DFT-r2SCAN run on chlorine substituting for oxygen in amorphous indium gallium oxide with In:Ga = 1:1, O site originally coordinated by Ga (1.83 Å) and two In (2.09 and 2.10 Å) (remark: a learned potential made the glass; not checked against measurements; one site in one model) finished: reaction energy of filling the O vacancy (negative if favourable) (from ½Cl2, charge 0 when empty and +1 when filled, Fermi level at the conduction band minimum) = -2.16 eV, reaction energy of filling the O vacancy (negative if favourable) (from ½Cl2, charge +2 when empty and +1 when filled, Fermi level at the conduction band minimum) = -1.14 eV
DFT-r2SCAN run on single N-for-O substitution in a low-density model of amorphous InGaZnO4 at 5.53 g/cm³, oxygen site, original nearest neighbors: Ga 1.87 Å, In 2.11 Å, In 2.24 Å, In 2.42 Å (remark: a learned potential made the glass; not checked against measurements, and a related check on crystals missed; one site in one model) finished: reaction energy of filling the O vacancy (negative if favourable) (from ½N2, charge 0 when empty and -1 when filled, Fermi level at the conduction band minimum) = 0.36 eV, reaction energy of filling the O vacancy (negative if favourable) (from ½N2, charge +2 when empty and -1 when filled, Fermi level at the conduction band minimum) = 0.76 eV
DFT-r2SCAN run on fluorine-on-oxygen substitutional defect in amorphous indium-gallium-zinc oxide (In:Ga:Zn molar ratio of 1:2:1), O site with initial bond lengths O–Ga = 1.84 and 1.93 Å, O–In = 2.10 Å, O–Zn = 2.30 Å (remark: a learned potential made the glass; not checked against measurements; one site in one model) finished: reaction energy of filling the O vacancy (negative if favourable) (from ½F2, charge 0 when empty and +1 when filled, Fermi level at the conduction band minimum) = -4.09 eV, reaction energy of filling the O vacancy (negative if favourable) (from ½F2, charge +2 when empty and +1 when filled, Fermi level at the conduction band minimum) = -4.32 eV
DFT-HSE06 run on chlorine substituting for oxygen in amorphous indium zinc oxide with In:Zn = 2:1, at an O site originally bonded to Zn at 1.87 Å, In at 2.04 Å, Zn at 2.05 Å (remark: a learned potential made the glass; not checked against measurements; one site in one model) finished: reaction energy of filling the O vacancy (negative if favourable) (from ½Cl2, charge 0 when empty and +1 when filled, Fermi level at the conduction band minimum) = -1.72 eV, reaction energy of filling the O vacancy (negative if favourable) (from ½Cl2, charge +2 when empty and +1 when filled, Fermi level at the conduction band minimum) = -2.58 eV
HSE06 (relaxed in HSE06) run on F on O's site in amorphous In-Ga-Zn oxide (In:Ga:Zn = 5:1:6), at an O site originally bonded to Zn at 1.90 Å, Zn at 1.93 Å, In at 2.09 Å (remark: a learned potential made the glass; not checked against measurements; one site in one model; includes a lasting rearrangement of the glass) finished: reaction energy of filling the O vacancy (negative if favourable) (from ½F2, charge 0 when empty and +1 when filled, Fermi level at the conduction band minimum) = -4.58 eV, reaction energy of filling the O vacancy (negative if favourable) (from ½F2, charge +2 when empty and +1 when filled, Fermi level at the conduction band minimum) = -4.35 eV
HISS run on F on O's site in amorphous In-Ga-Zn oxide (In:Ga:Zn = 1:1:2), at an O site originally bonded to Ga at 1.80 Å, Ga at 1.88 Å, Zn at 1.96 Å (remark: a learned potential made the glass; not checked against measurements; one site in one model) finished: reaction energy of filling the O vacancy (negative if favourable) (from ½F2, charge 0 when empty and +1 when filled, Fermi level at the conduction band minimum) = -3.97 eV, reaction energy of filling the O vacancy (negative if favourable) (from ½F2, charge +2 when empty and +1 when filled, Fermi level at the conduction band minimum) = -4.56 eV
HISS run on N on O's site in amorphous In-Ga-Zn oxide (In:Ga:Zn = 4:2:3), at an O site originally bonded to Ga at 1.89 Å, Ga at 1.92 Å, In at 2.29 Å, In at 2.30 Å (remark: a learned potential made the glass; not checked against measurements, and a related check on crystals missed; one site in one model) finished: reaction energy of filling the O vacancy (negative if favourable) (from ½N2, charge 0 when empty and -1 when filled, Fermi level at the conduction band minimum) = -1.24 eV, reaction energy of filling the O vacancy (negative if favourable) (from ½N2, charge +2 when empty and -1 when filled, Fermi level at the conduction band minimum) = -0.65 eV
DFT-HSE06 run on fluorine-on-oxygen substitutional defect in amorphous indium-gallium-zinc oxide (In:Ga:Zn molar ratio of 2:3:1), site: O, original bond lengths: O–Ga 1.94 and 2.06 Å, O–In 2.23 and 2.37 Å (remark: a learned potential made the glass; not checked against measurements; one site in one model) finished: reaction energy of filling the O vacancy (negative if favourable) (from ½F2, charge 0 when empty and +1 when filled, Fermi level at the conduction band minimum) = -4.77 eV, reaction energy of filling the O vacancy (negative if favourable) (from ½F2, charge +2 when empty and +1 when filled, Fermi level at the conduction band minimum) = -4.71 eV